{"compound": "tetragonal TiCu3Al2 intermetallic", "space_group": "No. 123", "method": "MS1", "remark": "doubtful: it includes the strain energy of another functional's geometry", "heat of formation [eV atom⁻¹]": -0.30}
{"compound": "monoclinic K2AlGaS4 (potassium aluminum gallium sulfide)", "space_group": "No. 5", "method": "GGA-PBEsol", "heat of formation [eV atom⁻¹]": -1.16}
{"compound": "Ba2TlO3Br", "space_group": "P4/nmm", "method": "PBEsol+D3(BJ)", "remark": "doubtful: it includes the strain energy of another functional's geometry", "heat of formation [eV atom⁻¹]": -2.21}
{"compound": "orthorhombic LiSb3O4Cl2", "space_group": "No. 38", "method": "DFT-LDA", "remark": "doubtful: it includes the strain energy of another functional's geometry", "heat of formation [eV atom⁻¹]": -1.65}